compound	symmetry	theory	B_0 [GPa]
ZnTlInSnP4	I-4	GGA-PBEsol	66
RuAu	P4/nmm	PET-OMat-S (machine-learned potential)	179